Calculations on Te on Se's site beside a vacancy of Se across the layer in free-standing monolayer 2H-WSe2 with dielectric-dependent range-separated hybrid r²SCAN yield a ground-state charge for electron chemical potential at midgap of 0.00 e, a most positive stable charge state of 0.00 e and a lowest thermodynamically stable charge state of -1 e.
Calculations on Zr on B's site in free-standing monolayer h-BN with rev-vdW-DF2 yield a ground-state charge for electron chemical potential at midgap of 0.00 e.
With rev-vdW-DF2, we obtain for Ni on W's site beside an adatom of H in free-standing monolayer 2H-WS2 a ground-state charge for electron chemical potential at midgap of 0.00 e.
Calculations on iron atom replacing zirconium in a free-standing 1T-ZrS2 monolayer with rev-vdW-DF2 yield a ground-state charge for electron chemical potential at midgap of 0.00 e.